Simulation summary

At the GGA-PBEsol level, Ti3SnO8 (Immm) (remark: without LO-TO splitting) shows a top optical phonon of 775 cm-1.
According to SevenNet-0 (machine-learned potential), Sr3ZrTi2O9 (P-3m1) (remark: without LO-TO splitting) has a top optical phonon of 819 cm-1.
At the GGA-PBEsol level, ZrSiN₂ (P4/mmm, tetragonal) (remark: without LO-TO splitting) shows a top optical phonon of 539 cm-1.
At the MACE-MPA-0 (machine-learned potential) level, ordered InTe₀.₂₅Se₀.₅S₀.₂₅ (Cm, monoclinic) (remark: without LO-TO splitting) shows a top optical phonon of 285 cm-1.
At the optB88-vdW level, GeSi₅ (P3m1, trigonal) (biaxial ε∥ = +0.75%, (0001) plane) (remark: without LO-TO splitting) shows a top optical phonon of 489 cm-1.
According to MACE-MPA-0 (machine-learned potential), BeReN2 (P63/mmc) (remark: without LO-TO splitting) has a top optical phonon of 608 cm-1.
At the PET-OMat-S (machine-learned potential) level, Li₃NbS₄ (P-43m, cubic) (biaxial ε∥ = +1.5%, (001) plane) (remark: without LO-TO splitting) shows a top optical phonon of 467 cm-1.
According to r²SCAN, ordered Zr₀.₅Hf₀.₅O₂ (P2/c, monoclinic) (remark: without LO-TO splitting) has a top optical phonon of 798 cm-1.